## WGeSi (I4mm), neutral Ge vacancy, 27-atom cell
DFT-r2SCAN results
density of states within about 0.4 eV of the Fermi level: 0.335 states/eV per atom

## MoNbS2Se2 (P3m1), with -0.8% equibiaxial strain applied parallel to (0001)
GFN1-xTB (tight binding) results
density of states within about 0.4 eV of the Fermi level: 0.505 states/eV per atom

## O3Re (P6322), with +1.5% equibiaxial strain applied parallel to (0001)
DFT-PBEsol results
remark: doubtful: the average over energy may be far from the value at the Fermi level itself, and can even change the other way
density of states within about 0.4 eV of the Fermi level: 0.261 states/eV per atom

## SSe5Ti2Zr (P3m1)
DFT (LDA) results
density of states within about 0.4 eV of the Fermi level: 0.275 states/eV per atom

## CaGeSi (P3m1)
DFT-PBEsol results
density of states within about 0.4 eV of the Fermi level: 0.154 states/eV per atom

## Pt3SSe7Ti (Pm), Se-site P (site 2 of 7), 1 out of 14
GFN1-xTB (tight binding) results
density of states within about 0.4 eV of the Fermi level: 0.545 states/eV per atom

## orthorhombic CuLa2O4, neutral vacant O site (5-fold site), supercell of 28 atoms
DFT-PBE results
density of states within about 0.4 eV of the Fermi level: 0.110 states/eV per atom

## TaW3S8 (Pmm2)
GFN1-xTB (tight binding) results
density of states within about 0.4 eV of the Fermi level: 0.411 states/eV per atom

## C6Ta5Zr (P-3m1), neutral vacant C site (site 3 of 3), supercell of 36 atoms
DFT-r2SCAN results
density of states within about 0.4 eV of the Fermi level: 0.283 states/eV per atom

## SnGeSi (P3m1), neutral Ge-on-Si antisite (next to 3 Ge and 1 Sn), 24-atom cell
DFT-PBEsol results
remark: doubtful
density of states within about 0.4 eV of the Fermi level: 0.081 states/eV per atom

## orthorhombic B2Os (Pmmn), neutral H in an interstitial position, supercell of 24 atoms
DFT (LDA) results
density of states within about 0.4 eV of the Fermi level: 0.234 states/eV per atom

## SrCaMg4 (P63mc), Cd substituting for Mg (site 2 of 2), 4.17% Cd
DFT-PBEsol results
density of states within about 0.4 eV of the Fermi level: 0.693 states/eV per atom

## Pt2S2SbSe5Sn2 (Cm), two widely spaced dopants
DFT (LDA) results
density of states within about 0.4 eV of the Fermi level: 0.304 states/eV per atom

## CGe3 (Cm)
DFT-PBEsol results
remark: doubtful: it relaxed to a cell whose proportions differ from the given one's by over 8%
density of states within about 0.4 eV of the Fermi level: 0.178 states/eV per atom

## monoclinic NbTe2, (010) surface plane, thickness t = 5.5 Å
DFT-PBEsol results
density of states within about 0.4 eV of the Fermi level: 0.600 states/eV per atom

## maldonite (Au2Bi)
DFT-PBEsol results
density of states within about 0.4 eV of the Fermi level: 0.246 states/eV per atom

## CHf5N4 (I4/m), neutral H in an interstitial position, supercell of 30 atoms
DFT-PBEsol results
density of states within about 0.4 eV of the Fermi level: 0.271 states/eV per atom

## TaNbN2 (Pmm2)
DFT (LDA) results
density of states within about 0.4 eV of the Fermi level: 0.098 states/eV per atom

## NbO8Ta3 (P4/mmm)
DFT-r2SCAN results
remark: doubtful
density of states within about 0.4 eV of the Fermi level: 0.828 states/eV per atom

## Al2As2Ga3InN4 (Cm)
DFT-PBE results
density of states within about 0.4 eV of the Fermi level: 0.125 states/eV per atom
energy of mixing from InGa3Al2N6 and InGa3Al2As6 in the Cm structure: 238.1 meV/atom

## TiGaAl (I-4m2)
DFT (LDA) results
density of states within about 0.4 eV of the Fermi level: 0.449 states/eV per atom

## CaPbSn2 (P2/m), neutral vacant Sn site (site 1 of 4), supercell of 24 atoms
DFT-PBE results
remark: doubtful
density of states within about 0.4 eV of the Fermi level: 0.504 states/eV per atom

## RhTe2 (Pa-3), neutral Rh antisite on the Te site, supercell of 24 atoms
DFT-r2SCAN results
density of states within about 0.4 eV of the Fermi level: 0.628 states/eV per atom

## α-MoSi2 (I4/mmm), neutral Mo vacancy, 27-atom cell
DFT (LDA) results
density of states within about 0.4 eV of the Fermi level: 0.141 states/eV per atom

## AgF (I4/mmm)
DFT-PBE results
density of states within about 0.4 eV of the Fermi level: 0.136 states/eV per atom

## Cu3Au-type Ni3Pt, Pt-site Ag, 25% Ag substitution
DFT-r2SCAN results
density of states within about 0.4 eV of the Fermi level: 1.131 states/eV per atom
spin polarisation near the Fermi level: -72.00 %
net spin moment of the cell: 10.52 μB
largest spin moment on one atom: 0.852 μB

## MoPt (Pmma)
DFT-PBE results
remark: doubtful: the average over energy may be far from the value at the Fermi level itself, and can even change the other way
density of states within about 0.4 eV of the Fermi level: 0.683 states/eV per atom

## Hf2Si4TiV (Pm)
DFT-PBEsol results
density of states within about 0.4 eV of the Fermi level: 0.480 states/eV per atom

## Hf2SSe2Te (P3m1), Te-site I, 1 out of 4
rVV10 results
remark: doubtful
density of states within about 0.4 eV of the Fermi level: 0.218 states/eV per atom

## theta-TaN (P-6m2)
LDA (VWN) results
density of states within about 0.4 eV of the Fermi level: 0.072 states/eV per atom

## CuGePdSi3 (R3m)
DFT-PBE results
density of states within about 0.4 eV of the Fermi level: 0.325 states/eV per atom

## CGeSi2 (P3m1), neutral vacant Ge site (site 1 of 2), supercell of 32 atoms
DFT (LDA) results
density of states within about 0.4 eV of the Fermi level: 0.150 states/eV per atom